gaseous IrO(OH)2, name: dihydroxooxoiridium
functional: r²SCAN-D4//ωB97X-D3(BJ)
remark: not checked against measurements
vertical IP: 9.37 eV
IP_ad: 9.14 eV
E(neutral) − E(anion) with both at the neutral equilibrium geometry: 1.10 eV

Cu substituted at the Zr position in non-crystalline ZrB2, average over sites
functional: r²SCAN
remark: not checked against measurements; a learned potential made the glass; some hops differ from the host atom's; some hops end in hardly any well; sites were chosen for an easy hop of the host's atom
ΔQ relative to Zr self-diffusion (ΔEm − Eb, vacancy mechanism, Eb > 0 for attraction): -0.86 eV

single Mn adatom on the Ru(0001) surface
functional: transition-state theory on RPBE with r²SCAN+rVV10's prefactor
remark: the same calculation in r2SCAN+rVV10 missed its lab check on barriers; only a scale, as the barrier is under 3 kT
per-path rate constant for hopping in the lowest-barrier direction at 400 °C: 1.5e+11 s⁻¹

a-InGaO (In:Ga = 1:1), O atom (bonded to 3 Ga at 1.88 to 2.08 Å), quenched structure 1, no defects
functional: LAK on r²SCAN geometries
remark: such values missed their lab check; a learned potential made the glass
nuclear quadrupole coupling constant C_Q of ¹⁷O: 5.96 MHz